First-principles data

4H-SiC [P63mc], Sc on Si's site next to vanadium (V, which isn't a vacancy) on Si's site, 4H polytype, charge -1, spin 1/2, on the quasi-cubic site of Si and the quasi-cubic site of Si, about C1 symmetry, nucleus: Si with 4 C at 1.86 to 1.89 Å, 3.07 Å from the atom with the most spin, mean of 2 alike
functional: r2SCAN on HSE06 geometries
remark: the isotropic part lacks core polarization
²⁹Si isotropic hf coupling (A_xx + A_yy + A_zz)/3: -30.8 MHz
silicon-29 dipolar hyperfine coupling constant (A∥ − A_iso)/2: -1.70 MHz

c-Si, S on a lattice site neighboring Sn on a lattice site (S_Si–Sn_Si), charge +1, spin 1/2, about C3v symmetry, nucleus: Si with 4 Si at 2.35 to 2.36 Å, 8.12 Å from the atom with the most spin, mean of 3 alike
functional: PBEsol on HSE06 geometries
remark: probably depends on the cell's size; the isotropic part lacks core polarization
²⁹Si isotropic hf coupling (A_xx + A_yy + A_zz)/3: -11.4 MHz
silicon-29 dipolar hyperfine coupling constant (A∥ − A_iso)/2: -0.23 MHz